B–O bond breaking by H2PO4⁻(aq) in the BF2-OSi(OH)3 cluster model of borosilicate glass, 3 extra explicit H2O, [etchant] = 1 M, associative alternative to the lowest pathway found / ωB97M-V/SMD//B3LYP-D4 (remark: this method missed its lab check; rough, as a constrained structure stands in for a saddle) / maximum Gibbs energy rise from the reactants or any minimum to a later transition state at 25 °C: 76.0 kJ/mol